DFT-r2SCAN run on CoGeS3 [Cc] finished: modulus of elasticity in shear = 24 GPa, Young's modulus E = 58 GPa
r2SCAN+rVV10 run on La2SnO4 [P21/c] finished: ρ = 6.04 g/cm³, formation energy with respect to competing phases = 123 meV atom⁻¹, crystal binding energy relative to isolated atoms = 6.34 eV atom⁻¹
DFT-r2SCAN run on BRu2V [P21/c] finished: formation enthalpy = -0.40 eV atom⁻¹
r2SCAN+U+rVV10 run on B4Fe3InO16Pb4 [P-1] finished: volume per atom = 12.8 Å3/atom
r2SCAN+rVV10 run on As2Mn3 [C2/m] finished: formation enthalpy = -0.29 eV atom⁻¹
DFT-r2SCAN run on O2Ti2Tl [I4/mmm] finished: total magnetic moment per atom = 0.00 μ_B/atom
DFT-r2SCAN run on Nb3Ru [P4/mmm] finished: theoretical E_g = 0.00 eV
r2SCAN+U run on MnAuF3 [P1] finished: formation enthalpy = -2.18 eV atom⁻¹
DFT-r2SCAN run on CaN5NbV2 [Cmcm], (001) surface finished: workfunction = 2.37 eV
r2SCAN+rVV10 run on FeGa3O6 [P-6m2] finished: formation energy with respect to competing phases = 101 meV atom⁻¹
r2SCAN+U run on CaFeO2 [P21/m] finished: formation enthalpy = -2.35 eV atom⁻¹
DFT-r2SCAN run on Fe3As [P63/mmc] finished: modulus of elasticity in shear = 47 GPa, Young's modulus E = 126 GPa
DFT-r2SCAN run on Ru3W [Pmma] finished: total magnetic moment per atom = 0.00 μ_B/atom
DFT-r2SCAN run on Co8GeNi [Cmmm], (131) surface finished: workfunction = 4.67 eV
DFT-HSE06 run on CrLi8MnO8P4 [P-4] finished: volume per atom = 11.8 Å3/atom
r2SCAN+U run on Fe2O3 [P-31c] finished: ρ = 4.96 g/cm³, formation energy with respect to competing phases = 94 meV atom⁻¹ [experiment: Fe2O3 (R-3c): density = 5.25 g/cm³ (288 to 293 K)]
r2SCAN+rVV10 run on CuNiFeKrS4 [C2/m] finished: total magnetic moment per atom = 0.00 μ_B/atom
DFT-r2SCAN run on GeN2Zn2 [Pm] finished: volume per atom = 12.1 Å3/atom
r2SCAN+DMFT at 600 K with a fixed double counting, paramagnetic run on Al4Mn [Im-3m], double counting: fixed, bands: r2scan, kelvin: 600 finished: energy gap from paramagnetic DMFT = 0.0 eV, effective mass enhancement from dynamical mean-field theory = 1.35, electronic specific heat coefficient γ per formula unit from dynamical mean-field theory = 11.2 mJ/(mol K²), DMFT long-time local moment along one axis in the paramagnetic state, maximum over sites = 0.47 μB, maximum DMFT instantaneous local moment √⟨m_z²⟩ = 1.89 μB
PBEsol+DMFT at 600 K, paramagnetic run on Fe3Li5O8 [C2], double counting: following, bands: pbesol, kelvin: 600 finished: PM-phase electronic gap within DMFT = 0.8 eV, DMFT long-time local moment along one axis in the paramagnetic state, maximum over sites = 4.61 μB, maximum DMFT instantaneous local moment √⟨m_z²⟩ = 4.64 μB
DFT-r2SCAN run on MoN5Y3 [Pnma] finished: volume per atom = 15.6 Å3/atom
DFT-r2SCAN run on B5C2 [Cc] finished: volume per atom = 7.2 Å3/atom
DFT-r2SCAN run on double perovskite IrNd2O6Zn finished: formation enthalpy = -2.44 eV atom⁻¹
DFT-r2SCAN run on Be3ScN3 [P63/mmc] finished: formation enthalpy = -1.41 eV atom⁻¹